An In atom (with a share of the trapped electrons; neighbours O at 2.07, 2.15, 2.25 and 2.35 Å; nearest metal In at 2.80 Å; 2.66 Å from the defect) at interstitial H (charge -1; as a hydroxyl; nearest metals Ga at 2.4 Å, Ga at 2.5 Å, Zn at 2.5 Å, Ga at 2.6 Å and In at 2.7 Å) in amorphous InGaZnO$_{4}$ quenched at 3 K/ps was studied in r2SCAN (remark: such values missed their lab check, which had only other elements; a learned potential made the glass; metals trap two of the electrons, and in HSE06 such forms are almost never as stable as charge +1; includes a lasting rearrangement of the glass; the sign means little, as η is near 1), where its indium-115 quadrupolar coupling C_Q equals -246 MHz and its asymmetry parameter of the nuclear quadrupole interaction equals 0.92.